With rev-vdW-DF2, we obtain for the elementary step SiHCl3* → SiHCl2* + Cl* on CoSi(100) (Co/Si termination) precovered with 1.9 ethylcyclopentadienyl (EtCp) per nm² (surface cell area 1.56 nm²) (remark: this method missed its lab check on clean surfaces' barriers; DFT didn't follow the whole path; it binds differently on the clean surface; the clean surface's cell may differ in width) an ETS(covered) − ETS(clean), both relative to the gas phase of 0.69 eV.

With HSE06-D3//r2SCAN+rVV10, we obtain for HBr on OH/H-terminated GaAs(110), one OH per top Ga and one H per top As (not dissociated, surface concentration 0.74E14 cm-2) (remark: not checked against measurements; the surface is metastable, as it has a lower form; at best metastable, as a reacted form is lower in r2SCAN+rVV10) an adsorption energy E_ads (negative = exothermic) of -0.30 eV.

Calculations on the reaction SiH4* → SiH3* + H* on Si-terminated PtSi(011) (axes b < a < c) precovered with 3.8 CH3 per nm² (surface cell area 1.58 nm²) with rev-vdW-DF2 (remark: this method missed its lab check on clean surfaces' barriers; it binds differently on the clean surface) yield an ETS(covered) − ETS(clean), both relative to the gas phase of 0.14 eV.

Calculations on antipolar orthorhombic (Pbca) HfO2 doped with 6.25 cat.% Sc, charge-compensated by oxygen vacancies on 1.56% of the O sites (-1% biaxial strain relative to the polar phase's (111) plane, lowest-energy orientation for this phase, one Hf30Sc2O63 SQS cell) with r2SCAN+rVV10 (remark: not checked against measurements) yield a ΔE vs. polar Pca21 film of -19.9 meV per formula unit.

With GGA-PBEsol, we obtain for Pd_2 on single-layer MoSe2 (best structure from the search, no reaction with the substrate) (remark: the same calculation in r2SCAN+rVV10 missed its lab check) a cluster binding energy per atom vs. separated adatoms on the surface (positive = bound) of 0.05 eV, a binding energy of one atom to the rest of the adsorbed cluster, relative to an isolated adatom (positive if bound) of 0.09 eV, a formation energy per metal atom (reference: bulk metal) of 1.81 eV and a binding energy per atom relative to free atoms (positive = bound) of 2.64 eV.

Calculations on one impact of a neutral 15 eV Ar atom on CH3-functionalized amorphous SiO2 (4.1 Si-CH3 per nm²) (perpendicular incidence, aimed 0.1 Å off the highest Si atom, path 1.28 Å from H (1.7 Å above the top) and 1.40 Å from C (0.8 Å above the top), substrate at 0 K, depths from the host's highest atom, positive downward, negative above) with r2SCAN molecular dynamics (remark: one trajectory, not a mean; a learned potential made the glass) yield a distance from the projectile to the nearest atom at 1.3 fs of 3.00 Å, a distance from the projectile to the nearest atom at 8.8 fs of 2.45 Å, a distance from the projectile to the nearest atom at 16.3 fs of 2.02 Å, a distance from the projectile to the nearest atom at 23.8 fs of 1.98 Å, a distance from the projectile to the nearest atom at 32.8 fs of 2.12 Å and a distance from the projectile to the nearest atom at 44.8 fs of 1.80 Å.

Calculations on the ligand transfer F* + Zn(C2H5)2 → C2H5* + ZnF(C2H5), which hands C2H5 to a top Zr atom (originally bonded to 5 F and 3 O) on surface-fluorinated monoclinic ZrO2(-111) (F coverage: 18.0 atoms/nm²) (1.33 nm² surface cell) with transition-state theory on rev-vdW-DF2//r2SCAN+rVV10 (remark: r2SCAN+rVV10 missed its lab check on barriers; the products lie above the transition state; the starting site has a lower form; the surface is metastable, as it has a lower form) yield a log10(rate/s⁻¹) per free site, from the gas at 1 Torr and 150 °C of -7.4, a log10(rate/s⁻¹) per free site, from the gas at 1 Torr and 250 °C of -6.1, a log10(rate/s⁻¹) per free site, from the gas at 1 Torr and 350 °C of -5.2, a log10 of the unimolecular rate constant in s⁻¹ at 150 °C, adsorbed state to transition state of 0.9, a log10 of the unimolecular rate constant in s⁻¹ at 250 °C, adsorbed state to transition state of 2.9 and a log10 of the unimolecular rate constant in s⁻¹ at 350 °C, adsorbed state to transition state of 4.3.

Calculations on the (Be_Si + F_i) complex in 4H-silicon carbide (lowest-energy structure taken separately for each charge) with r²SCAN (remark: the pair may not be bound; not checked against measurements) yield a minimum eigenvalue of the elastic dipole tensor P(q = -3), electron chemical potential at the VBM (positive for a defect that expands the host) of 8.0 eV, an elastic dipole P_mid (intermediate eigenvalue, positive for outward expansion of the crystal), charge -3, EF = VBM of 10.5 eV and an elastic dipole tensor, max. principal value (q = -3, EF at VBM, > 0 for expansion) of 20.9 eV.

Calculations on the (B_Si + v_O) complex in hafnon (hafnium orthosilicate) (charge +2, spin 1/2, about Cs symmetry, nucleus: Hf with 8 O at 2.10 to 2.31 Å, 4.07 Å from the atom with the most spin) with HSE (remark: the isotropic part lacks core polarization) yield an A_iso(¹⁷⁷Hf) of -8.20 MHz and a ¹⁷⁷Hf dipolar HFC A_dip (A∥ = A_iso + 2A_dip) of 0.87 MHz.

With HSE, we obtain for a Zn_C center in cubic diamond (carbon) (charge +1, spin 3/2, about Td symmetry, nucleus: C with 4 C at 1.53 to 1.54 Å, 2.33 Å from the atom with the most spin, mean of 12 alike) a principal ¹³C hyperfine coupling constant of smallest magnitude of 6.05 MHz, a principal ¹³C hyperfine coupling constant of intermediate magnitude of 6.15 MHz, a largest-magnitude principal component of the carbon-13 HFC tensor of 11.9 MHz and a core spin-polarisation contribution to the ¹³C Fermi contact term of -1.87 MHz.

With r2SCAN+rVV10 on r2SCAN geometries, we obtain for a single interstitial Co atom in a-TiSi2O6 (q = 0, mean over supercells) (remark: not checked against measurements; a learned potential made the glass; charge or spin leaves the guest in some cells) a barrier for 10 Å migration out of its deepest site of 0.97 eV.

Calculations on a Mo_Ga center in β-gallium(III) oxide (space group C2/m) (charge +1, spin 1, on the Ga site with 6 O at a mean 2.00 Å, about C1 symmetry, nucleus: O with 2 Ga at 1.84 to 1.96 Å and 1 Mo at 2.03 Å, 2.03 Å from the atom with the most spin) with PBEsol on HSE06 geometries yield an isotropic ¹⁷O HFCC of -1.64 MHz, an axial component of the ¹⁷O hyperfine tensor, (A∥ − A_iso)/2 of -4.06 MHz, a ¹⁷O quadrupole coupling constant of 4.44 MHz and a net spin within the atom's Voronoi cell of 0.105 electrons.

Calculations on the etch step *Ta + *OH + HCl(g) → *Ta-Cl + H2O(g) (HCl turning OH into H2O) on amorphous Ta2O5 with 4.7 OH per nm² (1.27 nm² cell) with RPBE//r2SCAN+rVV10 (remark: not checked against measurements; a barrierless path may exist; a better way to the gas may need less; a higher saddle may lie on the way; one patch of a glass that a learned potential made; the saddle covers only a later part of the step; the surface is metastable, as it has a lower form) yield an overall activation barrier including product desorption (maximum energy increase from any state to a subsequent one) of 1.17 eV.

With r²SCAN, we obtain for an O atom (bonded to 3 In and 1 Zn; 2.56 Å from the defect) at interstitial H (charge +1; as a hydroxyl; nearest metals Zn at 2.3 Å, Zn at 2.4 Å, Zn at 2.6 Å, In at 2.8 Å and Zn at 3.0 Å) in a-In–Ga–Zn–O with cation ratio In:Ga:Zn = 5:1:3 (remark: not checked against measurements; a learned potential made the glass; without the cell's charged background, about 0.2 eV higher per unit of positive charge; with the core hole its sign may differ) an O 1s binding energy shift in the initial-state approximation, relative to the O mean in the pristine film of -0.03 eV and an initial-state O 1s core-level shift (CLS) from the same atom's binding energy in the pristine structure of 0.09 eV.

Calculations on perovskite SrZrO3 with 4 Sn for Zr in 8 formula units (one quasi-random cell, stress-free, space group P-1, pseudocubic axes a ≤ b ≤ c, single domain at 0 K and fixed strain) with DFT-LDA (remark: not checked against measurements) yield a relative permittivity εr in the a direction from the D–E chord between ±1 MV/cm of 23.0, a dielectric polarisation induced along a by a 1 MV cm⁻¹ field of 1.95 μC/cm² and a stored energy density ∫E dP from 0 to 1 MV/cm along a of 0.97 J/cm³.

With r²SCAN, we obtain for the (C_O + Ga_Hf) complex in ordered Hf0.5Zr0.5O2 (space group Pc) (polar orthorhombic phase, alternating Hf/Zr (001) layers, charge state +3, O site coordinated by 2 Zr (2.04–2.16 Å) and 1 Hf (2.13 Å)) (remark: such values missed their lab check) an O 1s initial-state CLS (binding-energy scale, perfect-crystal reference) of one atom at a distance of 1.8 Å from the defect centre of 1.48 eV, an O 1s initial-state CLS (binding-energy scale, perfect-crystal reference) of one atom at a distance of 2.0 Å from the defect centre of 1.60 eV, an O 1s initial-state CLS (binding-energy scale, perfect-crystal reference) of one atom at a distance of 2.3 Å from the defect centre of 0.50 eV, an O 1s initial-state CLS (binding-energy scale, perfect-crystal reference) of one atom at a distance of 2.4 Å from the defect centre of 0.37 eV, an initial-state O 1s core-level binding-energy shift relative to the perfect crystal (single atom 2.5 Å from the defect center, lower value of the 2 inequivalent sites at that distance) of 1.03 eV and an initial-state chemical shift of the oxygen 1s binding energy, referenced to the perfect lattice, for the atom with the higher value of 2 distinct kinds lying 2.5 Å from the centre of the defect of 1.43 eV.